DFT results

Si, substitutional Li dopant (LiSi), charge -1, 2 unpaired electrons
functional: HSE06
remark: rough, as its electronic state depends on the k-points
nearest-neighbor Li–Si distance: 2.41 angstrom
interatomic distance r between Li and its 2nd–4th closest Si atoms: 2.43 angstrom